First-principles data

Q: What does r2SCAN give for NaS2 (I-42d) (remark: doubtful: it includes the strain energy of another functional's geometry)?
A: The formation energy is -0.73 eV/atom.
Experiment gives it a formation enthalpy of -206 kJ/mol (298 K).

Q: What does rev-vdW-DF2 give for a two-dimensional (2D) nanosheet of γ-GaSe (1 layer)?
A: The formation energy is -0.51 eV/atom.

Q: What does PET-OMat-S (machine-learned potential) give for ordered In0.125Ga0.375Al0.5 (Pm, no. 6)?
A: The formation energy is 0.09 eV/atom.

Q: What does PBE give for PtZnAl4 (I422, no. 97) (remark: doubtful: it includes the strain energy of another functional's geometry)?
A: The formation energy is -0.35 eV/atom.